First-principles data

compound	symmetry	case	method	remark	result	experiment
Hf4RuRh	P4/mmm	-	LDA+SOC	-	theoretical bandgap energy 0.00 eV	-
HfFeSi	P4/nmm	-	MACE-MPA-0 (machine-learned potential)	without LO-TO splitting	highest optical phonon frequency at Γ 377 cm-1	-
BeMg2Te3	Cmc2_1	-	GGA-PBEsol	-	atomic volume 29.2 Å3/atom	-
MnCoSe2	P-4m2	-	r²SCAN-L	doubtful	net magnetization 0.50 Bohr magnetons per atom	-
CoGeF4	Pmn21	-	GGA-PBEsol	-	net magnetization 0.50 Bohr magnetons per atom	-
Co7Sn	Fm-3m	at the lattice parameters of Pd7Sn	WC	-	electronic density of states near the Fermi level (within about 0.2 eV) 1.843 states/eV per atom; spin polarization near EF -75.91 %; largest atomic spin magnetic moment 1.998 μB	-
YAuSnS3	Cmcm	(001) biaxial strain, ε = +0.75%	r²SCAN	-	distance from gold to the furthest atom in its first coordination sphere 2.327 angstrom; out-of-plane strain ε⊥ for the (001) orientation -0.287 %	-
TaAu5	P4/mmm	uniaxial strain ε = +1.5% along [100]	PET-OMat-S (machine-learned potential)	-	strain energy per atom 0.871 meV per atom; σ_uniaxial (tensile > 0) 0.936 GPa	-
ZnMoO4	I4_1/a	-	DD-r²SCANH	-	theoretical bandgap energy 3.41 eV	ZnMoO4 (wolframite, P2/c): band gap 3.22 eV
Li5MnPt6	Immm	-	HSE	not the ground state	electronic density of states near the Fermi level (within about 0.4 eV) 0.249 states/eV per atom; spin polarization near EF -2.39 %; largest atomic spin magnetic moment 4.356 μB	-
Sr2TaPt4Si3	P-4m2	-	PET-OMat-S (machine-learned potential)	-	arithmetic mean of the Voigt and Reuss shear moduli 32.96 GPa; Hill Young's modulus EH 90.49 GPa; c11 157.7 GPa; c12 74.05 GPa; c13 115.9 GPa; c33 162.8 GPa	-
chalcopyrite LiInTe2	I-42d	-	GGA-PBEsol	-	wavenumber of the lowest-lying optical phonon at the Brillouin zone centre (negative if imaginary) 38.30 cm-1; mean high-frequency relative permittivity 7.343; direction-averaged n(0) 2.710	-